Computed values

A surface F atom (bonded to Si, and to Hf of the adsorbate; 0.5 Å below the adsorbate-free surface's top heavy atom) beside intact adsorbed HfCl4 on am-SiO2 with a surface F concentration of 4.1 at./nm² (areal coverage of 0.69 per square nanometer) was studied in r2SCAN ΔSCF on r2SCAN+rVV10 geometries (remark: its lab check passed, but had no case like this; one small patch, and a learned potential made the glass; the surface is metastable, as it has a lower form), where its E_B(F 1s) (adsorbate-free surface E_vac = 0, calibrated to one experimental line) equals 693.78 eV.